Calculated properties

Co7Fe in P-6m2
functional: GGA-PBEsol
total magnetic moment per atom: 1.66 Bohr magnetons per atom

ordered Ta0.5Nb0.5N in P3m1
functional: r²SCAN
DOS within ~0.4 eV of EF: 0.420 states/eV per atom